Task: estimate the HSE06 result for the Bi_As defect in As2Se3 (arsenic triselenide) in C2/m, #12 (4i lattice site, nearest-neighbour shell of 3 Se atoms, mean separation 2.47 Å).
Answer: shortest Bi–Se bond length, q = 0 2.68 Å and displacement of Bi from the lattice site in charge state 0 0.31 Å

Task: estimate the HSE06 result for the Bi_Mg defect in MgZnSe2 in P-4m2, #115 (alloy with an ordered atomic arrangement) (remark: this charge state isn't settled).
Answer: shortest Bi–Se bond length, q = +2 2.70 Å and displacement of Bi from the lattice site in charge state +2 0.01 Å